## rock-salt CdO
DFT (LDA) results
second-order elastic constant C44: 47.95 GPa
Voigt-Reuss-Hill Poisson ratio ν_VRH: 0.359
vL (polycrystal): 5.211 km s⁻¹
polycrystalline shear wave velocity: 2.446 km s⁻¹
Debye temperature from elastic wave velocities: 354.0 K
expt.: Debye temperature = 255 K (NaCl structure, diffraction, neutral-atom scattering factors, X-ray Debye-Waller factors)

## Cd3SnSeTe3 in R3m
MACE-MPA-0 (machine-learned potential) results
second-order elastic constant C44: 17.48 GPa
Voigt-Reuss-Hill Poisson ratio ν_VRH: 0.328
vL (polycrystal): 3.151 km s⁻¹
polycrystalline shear wave velocity: 1.594 km s⁻¹
Debye temperature from elastic wave velocities: 174.0 K

## tetragonal CuMgO₂ in I4mm
rev-vdW-DF2 results
second-order elastic constant C44: -6.80 GPa

## trigonal AlTaSi in P3₁12
PET-OMat-S (machine-learned potential) results
second-order elastic constant C44: 60.84 GPa
Voigt-Reuss-Hill Poisson ratio ν_VRH: 0.261
vL (polycrystal): 5.705 km s⁻¹
polycrystalline shear wave velocity: 3.246 km s⁻¹
Debye temperature from elastic wave velocities: 429.9 K